(100)-oriented tetragonal RbSrSb surface in P4/nmm, 5.6 Å film
functional: r²SCAN
surface energy σ: 0.34 J m-2

Y4AuCu2Zn in R-3m, (10-10) surface, 7.1 Å film
functional: MS-PBEl
density of electronic states g(E) within roughly 0.2 eV on either side of the Fermi level: 0.874 states/eV per atom

(11-20)-oriented rhombohedral KBiSe2 surface in R3m, 6.3 Å film
functional: r²SCAN
valence band maximum below the vacuum level: 4.62 eV

monoclinic BaAg2SiSe2Te2 in C2
functional: GGA-PBEsol
V/N: 27.7 A^3/atom

La2AgAu3Sn4 in P-4m2, neutral Au-on-La antisite, 30-atom cell
functional: GGA-PBEsol
density of electronic states g(E) within roughly 0.4 eV on either side of the Fermi level: 0.378 states/eV per atom

tetragonal YScNb2Ge2 in P4mm, neutral scandium on the yttrium site (Sc_Y), 24-atom cell, from the pure elements
functional: vdW-DF-cx
remark: doubtful: it includes the strain energy of another functional's geometry
defect formation energy: 0.12 eV

rhombohedral LiIr2AgO6 in R3, neutral vacancy on the lithium sublattice (V_Li), 40-atom cell
functional: LDA
density of electronic states g(E) within roughly 0.4 eV on either side of the Fermi level: 0.674 states/eV per atom

rhombohedral MgZnSeTe in R3m, neutral vacancy on the zinc sublattice (V_Zn), 28-atom cell
functional: PBEsol0
remark: doubtful
net spin magnetization integrated over the cell: 2 μB